{"formula": "hexagonal ordered W0.75Mo0.25S2", "sg": "No. 187", "case": "neutral Mo self-interstitial (Mo_i), 48-atom host supercell", "xc": "PBE+D3(BJ)", "remark": "doubtful: the moment doesn't fit the electron count, so bands are partly filled on this k-mesh", "net spin magnetic moment per cell [μB]": 0.870, "largest local magnetic moment (spin contribution) [μB]": 0.296}
{"formula": "orthorhombic Na2PtO3", "sg": "No. 70", "case": "Ga substituting for Pt (GaPt), site fraction 1/4", "xc": "revTPSS", "remark": "doubtful", "net spin magnetic moment per cell [μB]": 0.969}
{"formula": "α-Ga4GeO8", "sg": "C2/m", "case": "Zn substituting for Ga (6-fold site), 1 in 8", "xc": "PBE", "net spin magnetic moment per cell [μB]": 0.999, "largest local magnetic moment (spin contribution) [μB]": 0.157}
{"formula": "rhombohedral tetraaluminium tricarbide", "case": "neutral Al vacancy (VAl) (site 2 of 2), 28-atom host supercell", "xc": "PBEsol", "remark": "doubtful", "net spin magnetic moment per cell [μB]": 0.300, "largest local magnetic moment (spin contribution) [μB]": 0.093}
{"formula": "orthorhombic ferric antimonate", "sg": "No. 65", "case": "Cl substituting for O (ClO) (next to 1 Fe and 2 Sb), site fraction 1/16", "xc": "LDA+U", "remark": "doubtful", "net spin magnetic moment per cell [μB]": 0.193, "largest local magnetic moment (spin contribution) [μB]": 4.102}
{"formula": "orthorhombic ZnGaAlO4", "sg": "No. 74", "case": "neutral Zn on the Al site (ZnAl), 28-atom host supercell", "xc": "LDA", "remark": "doubtful: the moment doesn't fit the electron count, so bands are partly filled on this k-mesh", "net spin magnetic moment per cell [μB]": 0.737, "largest local magnetic moment (spin contribution) [μB]": 0.104}
{"formula": "tetragonal zirconium oxide", "case": "Ta substituting for Zr (TaZr), 12.5% Ta doping", "xc": "PBE", "net spin magnetic moment per cell [μB]": 0.911, "largest local magnetic moment (spin contribution) [μB]": 0.568}
{"formula": "HfZrN2I2", "sg": "R3m", "case": "neutral Cu interstitial, 24-atom cell", "xc": "PBE+D3(BJ)", "remark": "doubtful", "net spin magnetic moment per cell [μB]": 0.000, "largest local magnetic moment (spin contribution) [μB]": 0.000}
{"formula": "Ga3AlO6", "sg": "R3", "case": "neutral Al vacancy, 40-atom cell", "xc": "PW91", "net spin magnetic moment per cell [μB]": 3, "largest local magnetic moment (spin contribution) [μB]": 0.250}
{"formula": "monoclinic lanthanum(III) oxide", "sg": "No. 12", "case": "Ba substituting for La (BaLa), biaxial ε_∥ = -4.5% on (11-20), 25% Ba", "xc": "PBEsol+D3(BJ)", "net spin magnetic moment per cell [μB]": 1, "largest local magnetic moment (spin contribution) [μB]": 0.227}
{"formula": "Co3InSnS2", "sg": "R-3m", "case": "Bi substituting for Sn, 1 in 4", "xc": "LDA", "remark": "doubtful: the moment doesn't fit the electron count, so bands are partly filled on this k-mesh", "net spin magnetic moment per cell [μB]": 0.743, "largest local magnetic moment (spin contribution) [μB]": 0.077}
{"formula": "Al5P2As2Sb", "sg": "Imm2", "case": "Si substituting for P (site 1 of 2), 1 in 6", "xc": "HSE06", "remark": "doubtful", "net spin magnetic moment per cell [μB]": 1}
{"formula": "tetragonal Na2Mn2AsSb", "sg": "No. 99", "case": "Pb substituting for Na (PbNa) (9-fold site), site fraction 1/8", "xc": "PBEsol", "remark": "doubtful", "net spin magnetic moment per cell [μB]": 0.002, "largest local magnetic moment (spin contribution) [μB]": 3.426}
{"formula": "tetragonal Ba3Hf2SnO9", "sg": "No. 123", "case": "Rb substituting for Ba (RbBa) (site 2 of 2), site fraction 1/6", "xc": "PW91", "remark": "doubtful", "net spin magnetic moment per cell [μB]": 0.120, "largest local magnetic moment (spin contribution) [μB]": 0.009}
{"formula": "ZrTi3O8", "sg": "C222", "case": "In substituting for Ti (site 1 of 2), 1 in 9", "xc": "PBE", "net spin magnetic moment per cell [μB]": 1, "largest local magnetic moment (spin contribution) [μB]": 0.561}
{"formula": "hexagonal K3Mo2O7I", "sg": "No. 194", "case": "Nb substituting for Mo (NbMo), site fraction 1/4", "xc": "revPBE", "net spin magnetic moment per cell [μB]": 1, "largest local magnetic moment (spin contribution) [μB]": 0.468}
{"formula": "orthorhombic Li3MnO2F2", "sg": "No. 65", "case": "Pt substituting for Mn (PtMn), site fraction 1/4", "xc": "revTPSS", "net spin magnetic moment per cell [μB]": 3, "largest local magnetic moment (spin contribution) [μB]": 3.499}
{"formula": "trigonal Sc3C2F", "sg": "No. 164", "case": "neutral Sc vacancy (VSc) (6-fold site), 24-atom host supercell", "xc": "LDA", "remark": "doubtful: the moment doesn't fit the electron count, so bands are partly filled on this k-mesh", "net spin magnetic moment per cell [μB]": 2.421, "largest local magnetic moment (spin contribution) [μB]": 0.251}
{"formula": "monoclinic YScTa2O8", "sg": "No. 3", "case": "F substituting for O (FO) (next to 2 Ta and 1 Y), 12.5% F doping", "xc": "WC", "net spin magnetic moment per cell [μB]": 0.929, "largest local magnetic moment (spin contribution) [μB]": 0.279}
{"formula": "tetragonal ordered Ga0.75Al0.25As", "sg": "No. 115", "case": "Hg substituting for Ga (HgGa) (site 2 of 2), 1-in-12 doping, with +1% equibiaxial strain parallel to (001)", "xc": "AM05", "remark": "doubtful", "net spin magnetic moment per cell [μB]": 0.000, "largest local magnetic moment (spin contribution) [μB]": 0.000}
{"formula": "zinc-blende aluminium antimonide", "case": "neutral Al vacancy (VAl), 32-atom host supercell", "xc": "PBEsol", "remark": "doubtful: the moment doesn't fit the electron count, so bands are partly filled on this k-mesh", "net spin magnetic moment per cell [μB]": 1.853, "largest local magnetic moment (spin contribution) [μB]": 0.114}
{"formula": "monoclinic HfZrSi2O8", "sg": "No. 8", "case": "vanadium substituting for Si (site 2 of 2), 25% V doping", "xc": "r2SCAN", "net spin magnetic moment per cell [μB]": 1, "largest local magnetic moment (spin contribution) [μB]": 0.707}
{"formula": "orthorhombic ordered Cs0.75Rb0.25Cl", "sg": "No. 65", "case": "neutral Cl self-interstitial (Cl_i), 32-atom host supercell", "xc": "PBE+rVV10L", "net spin magnetic moment per cell [μB]": 1, "largest local magnetic moment (spin contribution) [μB]": 0.379}
{"formula": "tetragonal BaSrZr2O6", "sg": "No. 121", "case": "N substituting for O (NO) (site 1 of 2), 8.33% N doping", "xc": "AM05", "net spin magnetic moment per cell [μB]": 1, "largest local magnetic moment (spin contribution) [μB]": 0.636}